Computed values

compound & symmetry & theory & surface energy γ [J m-2] \\
\hline
HgMg₂₃N₁₆ (1-10) surface & No. 1 & r2SCAN & 1.53 \\
Ga₃CuO₆ (20-1) surface & No. 8 & r2SCAN+U & 0.98 \\